{"compound": "Sr2Cu2In", "space_group": "Cmmm", "method": "DFT-r2SCAN", "absorption of a small sphere in water (400 to 700 nm) [μm²/μm³]": 31, "absorption of a small sphere in water (700 to 1350 nm) [μm²/μm³]": 7.0}
{"compound": "cubic BaB₆", "space_group": "Pm3̄m, cubic", "method": "DFT-r2SCAN", "absorption of a small sphere in water (400 to 700 nm) [μm²/μm³]": 5.4, "absorption of a small sphere in water (700 to 1350 nm) [μm²/μm³]": 0.12}
{"compound": "tetragonal CaRu₄Sn₆", "space_group": "I4̄2m, tetragonal", "method": "DFT-r2SCAN", "absorption of a small sphere in water (400 to 700 nm) [μm²/μm³]": 8.8, "absorption of a small sphere in water (700 to 1350 nm) [μm²/μm³]": 4.5}
{"compound": "rhombohedral Ag₃TeSe", "space_group": "R32, rhombohedral", "method": "DFT-r2SCAN", "absorption of a small sphere in water (400 to 700 nm) [μm²/μm³]": 15, "absorption of a small sphere in water (700 to 1350 nm) [μm²/μm³]": 4.9}
{"compound": "tetragonal YRuIrGe₂", "space_group": "I4̄m2, tetragonal", "method": "DFT-r2SCAN", "absorption of a small sphere in water (400 to 700 nm) [μm²/μm³]": 16, "absorption of a small sphere in water (700 to 1350 nm) [μm²/μm³]": 7.3}
{"compound": "monoclinic Na₂HfSnSe₄", "space_group": "P2/m, monoclinic", "method": "r2SCAN+rVV10", "absorption of a small sphere in water (400 to 700 nm) [μm²/μm³]": 8.8, "absorption of a small sphere in water (700 to 1350 nm) [μm²/μm³]": 0.72}
{"compound": "orthorhombic SrNi₂Si", "space_group": "Pmmn, orthorhombic", "method": "DFT-r2SCAN", "absorption of a small sphere in water (400 to 700 nm) [μm²/μm³]": 23, "absorption of a small sphere in water (700 to 1350 nm) [μm²/μm³]": 4.2}
{"compound": "orthorhombic Zr₅Al", "space_group": "Cmmm, orthorhombic", "method": "DFT-r2SCAN", "absorption of a small sphere in water (400 to 700 nm) [μm²/μm³]": 14, "absorption of a small sphere in water (700 to 1350 nm) [μm²/μm³]": 3.8}
{"compound": "tetragonal RhPd₃Cu₁₂", "space_group": "P4/mmm, tetragonal", "method": "DFT-r2SCAN", "absorption of a small sphere in water (400 to 700 nm) [μm²/μm³]": 19, "absorption of a small sphere in water (700 to 1350 nm) [μm²/μm³]": 5.0}
{"compound": "monoclinic RhPd₂Sb₄", "space_group": "C2/m, monoclinic", "method": "DFT-r2SCAN", "absorption of a small sphere in water (400 to 700 nm) [μm²/μm³]": 15, "absorption of a small sphere in water (700 to 1350 nm) [μm²/μm³]": 4.3}
{"compound": "orthorhombic YbNiC₂", "space_group": "Amm2, orthorhombic", "method": "DFT-r2SCAN", "absorption of a small sphere in water (400 to 700 nm) [μm²/μm³]": 15, "absorption of a small sphere in water (700 to 1350 nm) [μm²/μm³]": 7.2}
{"compound": "orthorhombic Hf₃C₂", "space_group": "Fddd, orthorhombic", "method": "DFT-r2SCAN", "absorption of a small sphere in water (400 to 700 nm) [μm²/μm³]": 17, "absorption of a small sphere in water (700 to 1350 nm) [μm²/μm³]": 6.7}